When monoclinic Nb2CoAs (niobium cobalt arsenide) [P21/m, monoclinic] is calculated with DFT-r2SCAN, the modulus of rigidity (G) is 99.7 GPa, the modulus of elasticity in tension is 255 GPa, the Poisson's ratio (μ) is 0.28, the volumetric mass density is 8.59 g cm⁻³, the hydrostatic bulk modulus is 189 GPa and the universal anisotropy is 0.39.
We ran DFT-r2SCAN on tetragonal Ti3Ir2Pd intermetallic [P4/mmm, tetragonal] and found that its modulus of rigidity (G) is 76.8 GPa, its modulus of elasticity in tension is 205 GPa, its Poisson's ratio (μ) is 0.33, its volumetric mass density is 11.6 g cm⁻³, its hydrostatic bulk modulus is 206 GPa and its universal anisotropy is 0.43.
We ran r²SCAN+U on cubic Ca3FeScSi3O12 [Ia-3, cubic] and found that its modulus of rigidity (G) is 84.3 GPa, its modulus of elasticity in tension is 213 GPa, its Poisson's ratio (μ) is 0.26, its volumetric mass density is 3.68 g cm⁻³, its hydrostatic bulk modulus is 149 GPa and its universal anisotropy is 0.06.
When orthorhombic K2PdP2S6 [Pnma, orthorhombic] is calculated with r²SCAN+rVV10, the modulus of rigidity (G) is 9.4 GPa, the modulus of elasticity in tension is 23.8 GPa, the Poisson's ratio (μ) is 0.27, the volumetric mass density is 2.67 g cm⁻³, the hydrostatic bulk modulus is 17.0 GPa and the universal anisotropy is 0.37.
When rhombohedral Ca3Ni6GaB2 (calcium nickel gallium boride) [R-3m, rhombohedral] is calculated with DFT-r2SCAN, the modulus of rigidity (G) is 52.9 GPa, the modulus of elasticity in tension is 136 GPa, the Poisson's ratio (μ) is 0.29, the volumetric mass density is 5.72 g cm⁻³, the hydrostatic bulk modulus is 109 GPa and the universal anisotropy is 0.31.
When tetragonal SmAsO4 [I41/amd, tetragonal] is calculated with DFT-r2SCAN, the modulus of rigidity (G) is 51.9 GPa, the modulus of elasticity in tension is 138 GPa, the Poisson's ratio (μ) is 0.33, the volumetric mass density is 5.79 g cm⁻³, the hydrostatic bulk modulus is 132 GPa and the universal anisotropy is 3.0.
When RuAuAl2 [P4/mmm] is calculated with DFT-r2SCAN, the modulus of rigidity (G) is 83.2 GPa, the modulus of elasticity in tension is 217 GPa, the Poisson's ratio (μ) is 0.30, the volumetric mass density is 10.2 g cm⁻³, the hydrostatic bulk modulus is 185 GPa and the universal anisotropy is 0.12.
When tetragonal Y2MgSn intermetallic [P4/mmm, tetragonal] is calculated with DFT-r2SCAN, the modulus of rigidity (G) is 30.3 GPa, the modulus of elasticity in tension is 76.9 GPa, the Poisson's ratio (μ) is 0.27, the volumetric mass density is 5.04 g cm⁻³, the hydrostatic bulk modulus is 55.6 GPa and the universal anisotropy is 1.6.
We ran DFT-r2SCAN on orthorhombic Ti5CoPd4 intermetallic [Pmm2, orthorhombic] and found that its modulus of rigidity (G) is 52.1 GPa, its modulus of elasticity in tension is 141 GPa, its Poisson's ratio (μ) is 0.35, its volumetric mass density is 7.96 g cm⁻³, its hydrostatic bulk modulus is 156 GPa and its universal anisotropy is 1.0.
When tetragonal NbCoAl2 intermetallic [P4/mmm, tetragonal] is calculated with DFT-r2SCAN, the modulus of rigidity (G) is 103 GPa, the modulus of elasticity in tension is 256 GPa, the Poisson's ratio (μ) is 0.24, the volumetric mass density is 6.10 g cm⁻³, the hydrostatic bulk modulus is 162 GPa and the universal anisotropy is 0.25.
When tetragonal ZrIr2 intermetallic [I41/amd, tetragonal] is calculated with DFT-r2SCAN, the modulus of rigidity (G) is 120 GPa, the modulus of elasticity in tension is 311 GPa, the Poisson's ratio (μ) is 0.29, the volumetric mass density is 16.3 g cm⁻³, the hydrostatic bulk modulus is 250 GPa and the universal anisotropy is 0.17.
We ran DFT-r2SCAN on CaPd6In5 [Cmmm] and found that its modulus of rigidity (G) is 35.1 GPa, its modulus of elasticity in tension is 95.6 GPa, its Poisson's ratio (μ) is 0.36, its volumetric mass density is 9.65 g cm⁻³, its hydrostatic bulk modulus is 114 GPa and its universal anisotropy is 1.4.
When monoclinic ZrMn12 intermetallic [C2, monoclinic] is calculated with DFT-r2SCAN, the modulus of rigidity (G) is 65.0 GPa, the modulus of elasticity in tension is 148 GPa, the Poisson's ratio (μ) is 0.13, the volumetric mass density is 6.41 g cm⁻³, the hydrostatic bulk modulus is 67.1 GPa and the universal anisotropy is 0.14.
We ran DFT-r2SCAN on cubic Mg4B6O13 [I-43m, cubic] and found that its modulus of rigidity (G) is 92.7 GPa, its modulus of elasticity in tension is 238 GPa, its Poisson's ratio (μ) is 0.28, its volumetric mass density is 2.94 g cm⁻³, its hydrostatic bulk modulus is 183 GPa and its universal anisotropy is 0.01.
We ran DFT-r2SCAN on tetragonal CaCo2SiP [I4mm, tetragonal] and found that its modulus of rigidity (G) is 88.9 GPa, its modulus of elasticity in tension is 211 GPa, its Poisson's ratio (μ) is 0.18, its volumetric mass density is 5.04 g cm⁻³, its hydrostatic bulk modulus is 110 GPa and its universal anisotropy is 0.34.
We ran DFT-r2SCAN on rhombohedral ZrFeCo2 intermetallic [R-3m, rhombohedral] and found that its modulus of rigidity (G) is 61.2 GPa, its modulus of elasticity in tension is 162 GPa, its Poisson's ratio (μ) is 0.32, its volumetric mass density is 8.05 g cm⁻³, its hydrostatic bulk modulus is 153 GPa and its universal anisotropy is 0.36.
When BaTe2 [C2/m] is calculated with r²SCAN+rVV10, the modulus of rigidity (G) is 15.6 GPa, the modulus of elasticity in tension is 38.8 GPa, the Poisson's ratio (μ) is 0.24, the volumetric mass density is 5.61 g cm⁻³, the hydrostatic bulk modulus is 24.4 GPa and the universal anisotropy is 3.4.
When hexagonal Rb3Mo2Br9 (rubidium molybdenum bromide) [P63/mmc, hexagonal] is calculated with r²SCAN+U+rVV10, the modulus of rigidity (G) is 4.5 GPa, the modulus of elasticity in tension is 12.4 GPa, the Poisson's ratio (μ) is 0.37, the volumetric mass density is 4.34 g cm⁻³, the hydrostatic bulk modulus is 16.3 GPa and the universal anisotropy is 12.
When tetragonal Yb2CdGe2 (ytterbium cadmium germanide) [P4/mbm, tetragonal] is calculated with DFT-r2SCAN, the modulus of rigidity (G) is 39.4 GPa, the modulus of elasticity in tension is 97.7 GPa, the Poisson's ratio (μ) is 0.24, the volumetric mass density is 8.92 g cm⁻³, the hydrostatic bulk modulus is 62.3 GPa and the universal anisotropy is 0.87.
When NiIr2Ga3 [P4/mmm] is calculated with DFT-r2SCAN, the modulus of rigidity (G) is 67.7 GPa, the modulus of elasticity in tension is 184 GPa, the Poisson's ratio (μ) is 0.36, the volumetric mass density is 13.6 g cm⁻³, the hydrostatic bulk modulus is 218 GPa and the universal anisotropy is 0.99.
When delta-Cd(IO3)2 is calculated with r²SCAN+rVV10, the modulus of rigidity (G) is 21.8 GPa, the modulus of elasticity in tension is 56.4 GPa, the Poisson's ratio (μ) is 0.29, the volumetric mass density is 5.51 g cm⁻³, the hydrostatic bulk modulus is 45.1 GPa and the universal anisotropy is 0.40. As measured, Cd(IO3)2 (phase not stated) has a density of 6.48 g/cm³ (298 K).
We ran DFT-r2SCAN on orthorhombic MnPd2Zn intermetallic [Pmmm, orthorhombic] and found that its modulus of rigidity (G) is 62.2 GPa, its modulus of elasticity in tension is 164 GPa, its Poisson's ratio (μ) is 0.32, its volumetric mass density is 9.63 g cm⁻³, its hydrostatic bulk modulus is 150 GPa and its universal anisotropy is 0.93.
We ran DFT-r2SCAN on orthorhombic WMo2Al intermetallic [Ama2, orthorhombic] and found that its modulus of rigidity (G) is 137 GPa, its modulus of elasticity in tension is 347 GPa, its Poisson's ratio (μ) is 0.26, its volumetric mass density is 11 g cm⁻³, its hydrostatic bulk modulus is 246 GPa and its universal anisotropy is 0.19.
When monoclinic Cs3VO3Se [P21/m, monoclinic] is calculated with r²SCAN+rVV10, the modulus of rigidity (G) is 13.6 GPa, the modulus of elasticity in tension is 34.6 GPa, the Poisson's ratio (μ) is 0.28, the volumetric mass density is 4.56 g cm⁻³, the hydrostatic bulk modulus is 24.9 GPa and the universal anisotropy is 0.29.
We ran DFT-r2SCAN on hexagonal ErAuSn intermetallic [P63mc, hexagonal] and found that its modulus of rigidity (G) is 47.3 GPa, its modulus of elasticity in tension is 120 GPa, its Poisson's ratio (μ) is 0.27, its volumetric mass density is 11.6 g cm⁻³, its hydrostatic bulk modulus is 86.0 GPa and its universal anisotropy is 0.27.
When Ca2CuZn2As3 [P63/mmc] is calculated with DFT-r2SCAN, the modulus of rigidity (G) is 43.6 GPa, the modulus of elasticity in tension is 108 GPa, the Poisson's ratio (μ) is 0.23, the volumetric mass density is 5.07 g cm⁻³, the hydrostatic bulk modulus is 66.3 GPa and the universal anisotropy is 0.36.
When Mg2Zr2CuAgAu2 [P-4m2] is calculated with DFT-r2SCAN, the modulus of rigidity (G) is 39.4 GPa, the modulus of elasticity in tension is 106 GPa, the Poisson's ratio (μ) is 0.35, the volumetric mass density is 9.13 g cm⁻³, the hydrostatic bulk modulus is 116 GPa and the universal anisotropy is 1.1.
We ran DFT-r2SCAN on tetragonal La2Pd4Zn3Ga intermetallic [P-4m2, tetragonal] and found that its modulus of rigidity (G) is 12.1 GPa, its modulus of elasticity in tension is 35.0 GPa, its Poisson's ratio (μ) is 0.44, its volumetric mass density is 8.31 g cm⁻³, its hydrostatic bulk modulus is 98.6 GPa and its universal anisotropy is 2.8.
We ran DFT-r2SCAN on tetragonal TaNi4 intermetallic [I4/m, tetragonal] and found that its modulus of rigidity (G) is 80.9 GPa, its modulus of elasticity in tension is 218 GPa, its Poisson's ratio (μ) is 0.35, its volumetric mass density is 11.8 g cm⁻³, its hydrostatic bulk modulus is 236 GPa and its universal anisotropy is 1.4.
We ran r²SCAN+rVV10 on orthorhombic MgHg2Se3 (magnesium mercury selenide) [Imm2, orthorhombic] and found that its modulus of rigidity (G) is 13.9 GPa, its modulus of elasticity in tension is 38.2 GPa, its Poisson's ratio (μ) is 0.38, its volumetric mass density is 6.56 g cm⁻³, its hydrostatic bulk modulus is 51.9 GPa and its universal anisotropy is 1.4.
When orthorhombic Sr2CrO4Cl [Pbcm, orthorhombic] is calculated with r²SCAN+U, the modulus of rigidity (G) is 33.8 GPa, the modulus of elasticity in tension is 83.9 GPa, the Poisson's ratio (μ) is 0.24, the volumetric mass density is 3.90 g cm⁻³, the hydrostatic bulk modulus is 53.8 GPa and the universal anisotropy is 0.32.
When monoclinic Sc6HfZr2 intermetallic [C2/m, monoclinic] is calculated with DFT-r2SCAN, the modulus of rigidity (G) is 36.1 GPa, the modulus of elasticity in tension is 91.7 GPa, the Poisson's ratio (μ) is 0.27, the volumetric mass density is 4.82 g cm⁻³, the hydrostatic bulk modulus is 66.6 GPa and the universal anisotropy is 0.16.